With DFT-r2SCAN, we obtain for a Si vacancy near the interface of SiO2 on 4H-SiC(11-20) (in 4H-SiC, d = 6.8 Å from interface 2, site CN = 4 (C)) (remark: one site in one model; shallow levels aren't counted; the defect moves or rebonds away from this site) a lowest-formation-energy charge state with the Fermi level at the valence band edge of 4H-SiC of 2 e and an equilibrium defect charge with EF aligned to the bottom of the conduction band of 4H-SiC of -3 e.